DFT results

glassy InGaZnO<sub>4</sub>, O atom (bonded to 1 In, 1 Ga and 1 Zn; 3.66 Å from the defect) at an O vacancy (charge 0; the missing O was bonded to 2 In and 1 Ga; nearest metals In at 1.4 Å, Ga at 1.7 Å, In at 2.2 Å, Ga at 3.7 Å and Ga at 3.7 Å) by HSE06 on r2SCAN geometries (remark: such values missed their lab check; a learned potential made the glass) → ¹⁷O QCC (C_Q) 5.94 MHz
amorphous In-Ga-Zn oxide (In:Ga:Zn = 1:3:6), O atom (bonded to 3 Ga; 2.90 Å from the defect) at an O vacancy holding two H (charge +2; as one H on metal and a hydroxyl; the missing O was bonded to 1 Ga and 3 Zn; nearest metals Ga at 1.8 Å, Zn at 2.1 Å, Zn at 2.3 Å, Zn at 2.8 Å and Zn at 3.3 Å) by HSE06 on r2SCAN geometries (remark: such values missed their lab check; a learned potential made the glass; the structure isn't a minimum in HSE06) → ¹⁷O QCC (C_Q) 5.73 MHz